When Ag on Ti's site in rutile TiO2 [P42/mnm] (charge 0, spin 1/2, about D2h symmetry, nucleus: O with 2 Ti at 1.92 to 2.01 Å and 1 Ag at 2.01 Å, 2.01 Å from the atom with the most spin, mean of 4 alike) is calculated with PBEsol on HSE06 geometries (remark: this charge is never the stable one), the a_iso(¹⁷O) is -10.1 MHz, the axial component of the ¹⁷O hyperfine tensor, (A∥ − A_iso)/2 is -5.97 MHz, the ¹⁷O quadrupole coupling constant is -7.76 MHz and the Voronoi spin population of the atom is 0.036 electrons.